Computed values

Crystal	Space group	System	Functional	Remark	Result
bare (001) surface of the monoclinic polymorph of WO3	-	ordered monolayer of the thiol C4H10S (R-SH → RS* + H*, R = butyl, H* on a surface anion), 1.84 molecules per square nanometre, with 1 in the computational cell	BEEF-vdW on rev-vdW-DF2 geometries	not checked against measurements; protons moved, so the layer isn't quite the equation's product	SAM formation energy per molecule vs the unfunctionalized surface and gas-phase precursor (negative if exothermic) -0.75 eV
gas-phase reaction Sr(iPr-fmd)2 → Sr(iPr-fmd) + iPr-fmd	-	iPr-fmd: N,N'-diisopropylformamidinato	a collision-limit estimate on ωB97M(2)//PBE0-D3(BJ)	not checked against measurements	log10 of an upper bound on the high-pressure rate constant in s⁻¹ at 200 °C -25.5; log10 of an upper bound on the high-pressure rate constant in s⁻¹ at 300 °C -17.4; log10 of an upper bound on the high-pressure rate constant in s⁻¹ at 400 °C -11.7
monoclinic HfO2	P21/c	interstitial Ru, charge +2, spin 1, about Ci symmetry, nucleus: Hf with 7 O at 2.05 to 2.24 Å and 1 Ru at 2.56 Å, 2.56 Å from the atom with the most spin, mean of 2 alike	DD-PBE0 on HSE06 geometries	hardly checked against measurements for such a metal; the ground state is unsure; the isotropic part lacks core polarization	¹⁷⁷Hf isotropic hyperfine parameter a_iso -2.95 MHz; b(¹⁷⁷Hf) in A∥ = a + 2b 0.22 MHz
the reaction NiCp2* → Ni(cyclo[CCHCHCHCH])(Cp)* + H* on Ni/Si-terminated NiSi(111) precovered with 1.9 (Cp) per nm²	-	1.54 nm² cell	optB88-vdW//rev-vdW-DF2	the same calculation in rev-vdW-DF2 missed its lab check on clean surfaces' barriers	reaction barrier measured from the adsorbed reactant 1.04 eV; coverage-induced shift of the transition-state energy from its clean-surface value, both relative to the gas phase 0.31 eV
α-Al2O3	-	vacancy–C defect pair (v_O–C_O), charge -1, spin 1/2, about C1 symmetry, nucleus: Al with 4 O at 1.82 to 2.04 Å and 1 C at 1.88 Å, 3.63 Å from the atom with the most spin	hybrid DFT (HSE06)	the isotropic part lacks core polarization	smallest-magnitude principal value of the ²⁷Al hyperfine tensor -16.6 MHz; principal ²⁷Al hyperfine coupling of second-largest magnitude -27.6 MHz; largest-magnitude principal value of the ²⁷Al hyperfine tensor -29.8 MHz
the reaction CH2CHCH(CH2)O* + O* → CH2CH(O)CHCH* + OH* on Ir(111)	-	-	rev-vdW-DF2	this method missed its lab check	reaction barrier referenced to the separately adsorbed reactants 1.39 eV
Cl⁻ production by DEA to gas-phase HfOCl2 with HfOCl as the neutral fragment	-	-	r2SCAN-D4//ωB97X-D3(BJ)	not checked against measurements	thermochemical threshold Eth(0 K) 1.39 eV
monoclinic ZnGaInO4	P2/m, no. 10	Sn-on-In substitution, Ga and Zn ordered in rows, charge +1, on the In site with 6 O at 2.17 to 2.23 Å, atom: In with 6 O at 2.15 to 2.21 Å, 3.3 Å from the defect	HSE06 ΔSCF on r2SCAN geometries	such values missed their lab check, which had only other elements	In 3d BE shift referenced to the same crystallographic site in the pristine host 0.44 eV; In 3d binding energy minus its site-averaged value in the defect-free lattice 0.42 eV
elementary step O2* → 2O* on Ru(10-15) with an O precoverage of 8.9 × 10¹⁴ atoms/cm²	-	surface cell area 1.35 nm²	harmonic transition-state theory on rev-vdW-DF2	this method missed its lab check on clean surfaces' barriers; the layer rearranges into a higher form than its reference, and a lower one may exist; the search may have missed a lower arrangement of the layer	log10(k1/s⁻¹), forward step, T = 200 °C 9.1; log10(k1/s⁻¹), forward step, T = 300 °C 9.8; log10(k1/s⁻¹), forward step, T = 400 °C 10.3; log₁₀(k_−1/s⁻¹), reverse step, per site with θ = 1 for each reacting adsorbate, T = 300 °C -7.1
hydroxylated wz-ZnO(0001) (5.6 μ-OH nm⁻²)	-	C atom (bonded to 3 H and C) of intact adsorbed EtOH, adsorbed at a surface density of 0.92 × 10¹⁴ per cm²	HSE06 ΔSCF on r2SCAN+rVV10 geometries	the slab has an unscreened polarization field; the slab's own field lowers the top's lines by roughly 0.2 eV against the substrate's; at best metastable, as a reacted form is lower; a bond of the surface opens	binding energy Eb of the carbon 1s level with respect to the vacuum level of the surface without adsorbates (calibrated to one measured line) 288.71 eV
perovskite CaTiO3 with 2 Ti replaced by Sn in a supercell of 8 formula units	-	one SQS realization, zero-stress geometry, s.g. P21, a ≤ b ≤ c in pseudocubic notation	PBEsol on r2SCAN+rVV10 geometries	this method missed its lab check	ε∞,aa 5.60; high-frequency dielectric constant along b 5.60; optical dielectric constant along the c axis 5.54
Si-terminated NbSi2(10-12) with an adlayer of C atoms	-	surface cell area 1.53 nm²	optB88-vdW//rev-vdW-DF2	not checked against measurements	average formation energy per adsorbed species at 0.7 per square nanometre, relative to CH4 and H2 in the gas phase 1.73 eV
Sr-doped polar orthorhombic Hf0.5Zr0.5O2 (Pca2₁) with Sr on 6.25% of cation sites and charge-compensating vacancies on 3.12% of O sites	-	film orientation (001), biaxial strain -2%, alloy model: one Hf15Zr15Sr2O62 SQS, domain state: single, tensor axes: 1 = long axis, 3 = P direction from the fluorite reference	r2SCAN+rVV10	functionals disagree widely	clamped-ion e33 0.57 C/m2; internal-strain term of e33 -1.63 C/m2
COOH(a) → CO2(a) + H(a) on the Si-terminated (10-12) face of TaSi2	-	-	harmonic transition-state theory on r2SCAN+rVV10//rev-vdW-DF2	the same calculation in rev-vdW-DF2 missed its lab check on barriers	log10(k1/s⁻¹), forward step, T = 200 °C 6.2; log10(k1/s⁻¹), forward step, T = 300 °C 7.4; log10(k1/s⁻¹), forward step, T = 400 °C 8.3
amorphous HfO2 sandwiched between TiN(001) electrodes with 5.2 additional O atoms/nm²	-	Ti atom (bonded to 4 N at 2.02 to 2.20 Å and 2 O at 2.07 to 2.23 Å; 2.2 Å from the defect's centre; in the electrode's outer plane) at an N vacancy (in the electrode's outer plane) in a stack	PBEsol ΔSCF on r2SCAN geometries	atoms' shifts narrowly missed their lab check; one small model of the interface; the stack has a lower, rebuilt form; atoms move off their sites	XPS binding energy of Ti 2p3/2 with respect to the Fermi level, calibrated to a single experimental line 456.32 eV; Ti 2p binding energy shift with respect to the average peak position within the electrode without the defect 0.81 eV; initial-state part of ΔEB(Ti 2p) w.r.t. the mean EB of interior electrode sites with the defect absent 1.00 eV; final-state contribution to the Ti 2p core-level shift relative to the mean line inside the electrode without the defect -0.19 eV
Mo(321) (stepped surface) with Ga on one top-plane Mo site	-	-	rev-vdW-DF2	-	h_Ga above the clean-surface top atomic plane 0.15 Å; Ga displacement from the ideal lattice site 0.15 Å; distance from the gallium atom to its nearest molybdenum neighbor 2.72 Å; Bader effective charge of Ga -0.24 e; maximum relaxation distance of any host atom 0.07 Å